Calculated properties

Crystal & Case & Functional & Remark & E_rem, lowest value among the sites found, any ligands sourced from the surface [eV] \\
\hline
InP(110) slab with 2.0 HCl per nm² adsorbed on its originally bare surface & removal of one surface atom as PCl3(g), periodic surface cell, 1.47 nm² in area & r2SCAN+rVV10 & not checked against measurements; an upper bound & 5.74 \\
Si0.5Ge0.5(100)-(2×1), with one H on each dimer atom, after adsorbing 3.3 HF per nm² & removal of one surface atom as SiF4(g), periodic surface cell, 1.23 nm² in area & rev-vdW-DF2//r2SCAN+rVV10 & not checked against measurements; a rebuilt layer, which a real surface needn't reach; an upper bound; one random arrangement of the alloy & 1.37 \\
HF/hydroxylated m-HfO2(001), θ(HF) = 5.7 nm⁻², bridging OH before adsorption 7.6 nm⁻² & removal of one surface atom as HfF4(g), periodic surface cell, 1.05 nm² in area & HSE06//r2SCAN+rVV10 & not checked against measurements; a rebuilt layer, which a real surface needn't reach; an upper bound & 5.76 \\
copper (110) surface, bare before adsorption, with 1.4 × 10¹⁴ Cl atoms/cm² adsorbed & removal of one surface atom as Cu(g), periodic surface cell, 0.72 nm² in area & RPBE//r2SCAN+rVV10 & not checked against measurements; an upper bound & 3.34 \\
4H-SiC(0001) surface with one OH on every topmost Si atom, after substitution of F for 12.2 OH per nm² & removal of one surface atom as SiF(g), periodic surface cell, 0.98 nm² in area & RPBE//r2SCAN+rVV10 & not checked against measurements; a rebuilt layer, which a real surface needn't reach; an upper bound; on the hexagonally stacked one of this polytype's two terraces; the starting surface has a lower form & 8.35 \\
initially bare Mo(100), after adsorbing 15.2 F per nm² & removal of one surface atom as MoF6(g), 0.79 nm² cell & r2SCAN+rVV10 & not checked against measurements; an upper bound; r2SCAN+rVV10's magnetism here may be an artefact & 5.71 \\
(10-10) surface of wurtzite ZnO with 4.5 HBr per nm² adsorbed on the bare surface & removal of one surface atom as H2O(g), periodic surface cell, 1.34 nm² in area & rev-vdW-DF2//r2SCAN+rVV10 & not checked against measurements; an upper bound & 1.95 \\
Si(111) bearing one H per top Si atom, following adsorption of 1.7 HF per nm² & removal of one surface atom as SiF2(g), periodic surface cell, 1.15 nm² in area & rev-vdW-DF2//r2SCAN+rVV10 & not checked against measurements; a rebuilt layer, which a real surface needn't reach; an upper bound & 1.52 \\
rearranged F-containing amorphous Al2O3 after adsorption of 5.4 HF/nm² & removal of one surface atom as H2O(g), periodic surface cell, 1.11 nm² in area & RPBE//r2SCAN+rVV10 & not checked against measurements; a rebuilt layer, which a real surface needn't reach; an upper bound; one patch of a glass that a learned potential made & 0.63 \\
AlN(10-10), with one NH2 on each top Al and one H on each top N, after adsorbing 6.5 HCl per nm² & removal of one surface atom as NH3(g), periodic surface cell, 0.93 nm² in area & HSE06//r2SCAN+rVV10 & not checked against measurements; an upper bound & 0.57 \\
Ge(100) slab with Cl surface coverage of 3.1 atoms per square nanometre, built from the bare p(2×2) surface with buckled dimers & removal of one surface atom as GeCl(g), periodic surface cell, 1.28 nm² in area & rev-vdW-DF2//r2SCAN+rVV10 & not checked against measurements; an upper bound & 3.74 \\
initially bare Al(100), after adsorbing 6.3 O per nm² & removal of one surface atom as AlO(g), 1.27 nm² cell & r2SCAN+rVV10 & not checked against measurements; a rebuilt layer, which a real surface needn't reach; an upper bound & 6.71 \\